With r2SCAN+rVV10, we obtain for Mg<sub>2</sub>AlAsN<sub>4</sub> (I-4, no. 82) a modulus of elasticity in shear of 87 GPa and a Young's modulus (Y) of 222 GPa.
Calculations on Mg<sub>2</sub>AlN<sub>2</sub> (P-3m1, no. 164) with r2SCAN+rVV10 yield a modulus of elasticity in shear of 47 GPa and a Young's modulus (Y) of 122 GPa.
Calculations on Ba3ThTl2Pb6 (P-3m1) with r2SCAN+rVV10 yield a modulus of elasticity in shear of 18 GPa and a Young's modulus (Y) of 47 GPa.
With r2SCAN, we obtain for indium sulfide (In<sub>2</sub>S<sub>3</sub>) (I4<sub>1</sub>/amd, no. 141) a modulus of elasticity in shear of 22 GPa and a Young's modulus (Y) of 59 GPa.
Calculations on NiV<sub>3</sub>O<sub>8</sub> (P1, no. 1) with r2SCAN+U yield a modulus of elasticity in shear of 62 GPa and a Young's modulus (Y) of 164 GPa.
With r2SCAN+rVV10, we obtain for Se<sub>8</sub>S (C2, no. 5) a modulus of elasticity in shear of 11 GPa and a Young's modulus (Y) of 28 GPa.
With r2SCAN, we obtain for V2W3Si3C (P63/mcm) a modulus of elasticity in shear of 143 GPa and a Young's modulus (Y) of 359 GPa.
With PBEsol, we obtain for Ta<sub>2</sub>V<sub>3</sub>Al (P6<sub>3</sub>/mmc, no. 194) a modulus of elasticity in shear of 63 GPa and a Young's modulus (Y) of 170 GPa.
With r2SCAN, we obtain for RuPo2 (Pa-3) a modulus of elasticity in shear of 65 GPa and a Young's modulus (Y) of 160 GPa.
Calculations on HfZr<sub>2</sub>Pd (P4mm, no. 99) with r2SCAN yield a modulus of elasticity in shear of 46 GPa and a Young's modulus (Y) of 123 GPa.
With r2SCAN+U, we obtain for MnRh<sub>2</sub>O<sub>4</sub> (P2/m, no. 10) a modulus of elasticity in shear of 59 GPa and a Young's modulus (Y) of 157 GPa.
Calculations on Cs7Cu7O12(O2)2 (C2/m) with r2SCAN+U yield a modulus of elasticity in shear of 7 GPa and a Young's modulus (Y) of 18 GPa.
Calculations on Hg<sub>3</sub>WO<sub>4</sub> (C2/c, no. 15) with r2SCAN+U yield a modulus of elasticity in shear of 17 GPa and a Young's modulus (Y) of 44 GPa.
With r2SCAN+U, we obtain for alpha-copper(II) iodate a modulus of elasticity in shear of 21 GPa and a Young's modulus (Y) of 52 GPa.
With r2SCAN+U, we obtain for MnV<sub>2</sub>F<sub>6</sub> (P4<sub>2</sub>/mnm, no. 136) a modulus of elasticity in shear of 30 GPa and a Young's modulus (Y) of 82 GPa.
With PBEsol, we obtain for LiGaTi<sub>2</sub>O<sub>6</sub> (C2/m, no. 12) a modulus of elasticity in shear of 65 GPa and a Young's modulus (Y) of 165 GPa.
With r2SCAN, we obtain for magnesium germanium nitride (MgGeN<sub>2</sub>) (Pca2<sub>1</sub>, no. 29) a modulus of elasticity in shear of 90 GPa and a Young's modulus (Y) of 229 GPa.
With r2SCAN, we obtain for Sn<sub>3</sub>Te<sub>2</sub>Se (Pnma, no. 62) a modulus of elasticity in shear of 12 GPa and a Young's modulus (Y) of 31 GPa.
Calculations on K<sub>7</sub>Sr<sub>2</sub>Te<sub>3</sub> (P-3m1, no. 164) with r2SCAN+rVV10 yield a modulus of elasticity in shear of 3 GPa and a Young's modulus (Y) of 7 GPa.
Calculations on CoNi<sub>2</sub>Si<sub>6</sub> (C2/c, no. 15) with PBEsol yield a modulus of elasticity in shear of 83 GPa and a Young's modulus (Y) of 215 GPa.
Calculations on Sc<sub>2</sub>HfTiN<sub>4</sub> (R-3m, no. 166) with PBEsol yield a modulus of elasticity in shear of 185 GPa and a Young's modulus (Y) of 445 GPa.
With r2SCAN, we obtain for HfTa<sub>9</sub>Nb<sub>2</sub>C<sub>6</sub> (Cm, no. 8) a modulus of elasticity in shear of 139 GPa and a Young's modulus (Y) of 354 GPa.
With r2SCAN, we obtain for Sc2InAl5 (P4/mmm) a modulus of elasticity in shear of 69 GPa and a Young's modulus (Y) of 165 GPa.
Calculations on YMg3Pd4GeSb3 (P-43m) with r2SCAN+rVV10 yield a modulus of elasticity in shear of 33 GPa and a Young's modulus (Y) of 89 GPa.
With r2SCAN, we obtain for K4Tl4Al6Si6O24ClF (P23) a modulus of elasticity in shear of 31 GPa and a Young's modulus (Y) of 82 GPa.
Calculations on Mg<sub>2</sub>In (P-62m, no. 189) with r2SCAN yield a modulus of elasticity in shear of 18 GPa and a Young's modulus (Y) of 47 GPa.
Calculations on Rb<sub>2</sub>MgGeTe<sub>4</sub> (C2/c, no. 15) with r2SCAN+rVV10 yield a modulus of elasticity in shear of 7 GPa and a Young's modulus (Y) of 18 GPa.
Calculations on Zr<sub>3</sub>AlC<sub>2</sub> MAX phase with r2SCAN yield a modulus of elasticity in shear of 113 GPa and a Young's modulus (Y) of 271 GPa.
With r2SCAN+rVV10, we obtain for K<sub>2</sub>ZnTe<sub>2</sub> (Ibam, no. 72) a modulus of elasticity in shear of 9 GPa and a Young's modulus (Y) of 24 GPa.
With r2SCAN+rVV10, we obtain for ordered Hg<sub>0.25</sub>Zn<sub>0.75</sub>Se (Pmn2<sub>1</sub>, no. 31) a modulus of elasticity in shear of 24 GPa and a Young's modulus (Y) of 64 GPa.
Calculations on Cu<sub>2</sub>BeO<sub>3</sub> (Pmmn, no. 59) with r2SCAN+U+rVV10 yield a modulus of elasticity in shear of 46 GPa and a Young's modulus (Y) of 124 GPa.
Calculations on D023 hafnium trialuminide with r2SCAN yield a modulus of elasticity in shear of 91 GPa and a Young's modulus (Y) of 216 GPa.